{"formula": "monoclinic CuAl", "sg": "C2/m", "case": "substitutional Al on the Cu sublattice paired with a single Cu vacancy, β = 125°", "xc": "PBEsol + transition-state theory with r²SCAN vibrations", "remark": "the same calculation in r2SCAN missed its lab check on diffusion in compounds; a lower path may exist", "log10(D_defect,b / cm² s⁻¹) at 300 °C": -14.3}
{"formula": "phosphorus-doped oxide (PSG) with 1 P per 8 Si (Si32P4O74 cell)", "case": "one H2 molecule, most favorable site in one cell, center to nearest glass atom 2.94 Å before insertion, shortest contact after insertion 2.75 Å for H–O, no thermal motion", "xc": "r²SCAN+rVV10", "remark": "the glass is a bond-switching model", "rigid-host harmonic ω_max of the guest [cm⁻¹]": 4340, "2nd highest harmonic frequency of the guest (host atoms fixed) [cm⁻¹]": 400, "rigid-host harmonic frequency ω of guest mode 3 (in descending order of frequency) [cm⁻¹]": 320, "4th highest harmonic frequency from the guest-only partial Hessian [cm⁻¹]": 270, "5th highest harmonic frequency from the guest-only partial Hessian [cm⁻¹]": 180, "6th highest harmonic frequency from the guest-only partial Hessian [cm⁻¹]": 140}
{"formula": "amorphous oxide with a metal composition of In:Ga:Zn = 1:1:2", "case": "O atom (neighbours Ga at 1.85 Å (which has 4 O), Zn at 1.90 Å (4 O), Zn at 1.93 Å (3 O); 2.53 Å from the defect) with the most spin in its sphere at an O vacancy holding two H (charge +1; as two H on metals; the missing O was bonded to 1 In and 3 Zn; nearest metals Zn at 1.8 Å, Zn at 2.1 Å, In at 2.1 Å, Zn at 2.6 Å and Zn at 3.5 Å)", "xc": "HSE06 on r²SCAN geometries", "remark": "a learned potential made the glass; this form is never the stable one in HSE06", "contact hyperfine parameter for O-17 [MHz]": -27.2, "smallest-magnitude principal value of the ¹⁷O hyperfine tensor [MHz]": -4.1, "principal value of A(¹⁷O) with the second-largest magnitude [MHz]": -4.4, "¹⁷O hyperfine tensor eigenvalue of greatest magnitude [MHz]": -73.1}
{"formula": "cubic nickel monoaluminide", "sg": "Pm-3m", "case": "freestanding 3.04-nm-thick (110)-oriented thin film, 15-atomic-layer slab, ordered F adsorption on the top side at a coverage of 8.6 × 10¹⁴ atoms/cm²", "xc": "RPBE on rescaled r²SCAN geometries", "remark": "not checked against measurements", "adsorption energy per F atom relative to ½ F2 (negative = bound, no ZPE) [eV]": -3.45}
{"formula": "first-order saddle point on the gas-phase ligand-exchange pathway from Pt(CH2CHCH2)2 + SiH2Cl2 to Pt(CH2CHCH2)Cl + SiH2ClCH2CHCH2", "case": "reaction step 2 of 2 on the singlet potential energy surface", "xc": "ωB97X-D3(BJ)", "d(Si–C) for the bond formed by the reaction [Å]": 2.21, "Mayer bond order (MBO) of the Si–C bond created during the reaction": 0.60}
{"formula": "gaseous SnMeF3⁺", "case": "doublet, cation of: trifluoro(methyl)tin", "xc": "ωB97X-D3(BJ)", "zero-point energy [eV]": 1.085, "smallest harmonic wavenumber [cm⁻¹]": 86, "largest harmonic wavenumber [cm⁻¹]": 3222}
{"formula": "hexagonal ruthenium", "sg": "P6_3/mmc", "case": "solute element Au at the (0001)-oriented free surface, unreconstructed, B-type step (close-packed, triangular microfacet) on the vicinal (01-19) surface, mean terrace width 10.5 Å, alternating A and B steps, one Au per 8.1 Å of step edge", "xc": "PBEsol", "remark": "not checked against measurements", "terrace-to-step segregation energy (lowest-energy site on each, positive for enrichment at steps) [eV]": 0.18, "change in step line energy upon Au segregation from the terrace to the step edge [meV/Å]": -23, "log10 of the step-to-terrace site occupancy ratio (most stable site of each, dilute Boltzmann estimate at 25 °C)": 3.1, "log10 of the step-to-terrace site occupancy ratio (most stable site of each, dilute Boltzmann estimate at 200 °C)": 2.0, "log10 of the step-to-terrace site occupancy ratio (most stable site of each, dilute Boltzmann estimate at 400 °C)": 1.4}
{"formula": "amorphous oxide with a metal composition of In:Ga:Zn = 3:1:2", "case": "In atom (bonded to 5 O; 3.44 Å from the defect) at interstitial H (charge +1; as a hydroxyl; nearest metals Zn at 2.5 Å, In at 2.7 Å, Ga at 2.8 Å, Ga at 3.0 Å and In at 3.1 Å)", "xc": "HSE06 on r²SCAN geometries", "remark": "such values missed their lab check, which had only other elements; a learned potential made the glass; the structure isn't a minimum in HSE06; the sign means little, as η is near 1", "C_Q(¹¹⁵In) [MHz]": -325}